orthorhombic FeTaZr (Amm2) was studied in r2SCAN, where its N_4d(EF) of Zr in states/(eV·Zr atom) equals 0.64, its N_5d(EF) of Ta in states/(eV·Ta atom) equals 0.63 and its N_3d(EF) of Fe in states/(eV·Fe atom) equals 0.54.
Within r2SCAN+U, monoclinic Ni2O6PbTl2 (C2/m) is found to have a N_6s(EF) of Tl in states/(eV·Tl atom) of 0.48, a N_6p(EF) of Tl in states/(eV·Tl atom) of 0.042, a N_6s(EF) of Pb in states/(eV·Pb atom) of 0.044, a N_6p(EF) of Pb in states/(eV·Pb atom) of 0.032, a N_3d(EF) of Ni in states/(eV·Ni atom) of 0.087 and a N_2p(EF) of O in states/(eV·O atom) of 0.25.
Within r2SCAN, TiMoGa6 (P4/mmm) is found to have a N_3d(EF) of Ti in states/(eV·Ti atom) of 1.08, a N_4d(EF) of Mo in states/(eV·Mo atom) of 1.12, a N_4s(EF) of Ga in states/(eV·Ga atom) of 0.021 and a N_4p(EF) of Ga in states/(eV·Ga atom) of 0.11.
orthorhombic Ba2InSe5Zr (Cmc21) was studied in r2SCAN+rVV10, where its N_5d(EF) of Ba in states/(eV·Ba atom) equals 0.050, its N_5s(EF) of In in states/(eV·In atom) equals 0.20, its N_5p(EF) of In in states/(eV·In atom) equals 0.048, its N_4d(EF) of Zr in states/(eV·Zr atom) equals 1.10 and its N_4p(EF) of Se in states/(eV·Se atom) equals 0.068.
Within r2SCAN, tetragonal GaIr2LaSi (I4mm) is found to have a N_5d(EF) of La in states/(eV·La atom) of 0.77, a N_4f(EF) of La in states/(eV·La atom) of 0.081, a N_5d(EF) of Ir in states/(eV·Ir atom) of 0.29, a N_4s(EF) of Ga in states/(eV·Ga atom) of 0.031, a N_4p(EF) of Ga in states/(eV·Ga atom) of 0.29 and a N_3p(EF) of Si in states/(eV·Si atom) of 0.22.
orthorhombic AuPtSc2 (Pmc21) was studied in r2SCAN, where its N_3d(EF) of Sc in states/(eV·Sc atom) equals 0.81, its N_5d(EF) of Pt in states/(eV·Pt atom) equals 0.10 and its N_5d(EF) of Au in states/(eV·Au atom) equals 0.048.
orthorhombic Ir2RhSr2 (Immm) was studied in r2SCAN, where its N_4d(EF) of Sr in states/(eV·Sr atom) equals 0.13, its N_4d(EF) of Rh in states/(eV·Rh atom) equals 0.59 and its N_5d(EF) of Ir in states/(eV·Ir atom) equals 0.57.
CsCd13 (Fm-3c) was studied in r2SCAN, where its N_4d(EF) of Cd in states/(eV·Cd atom) equals 0.002.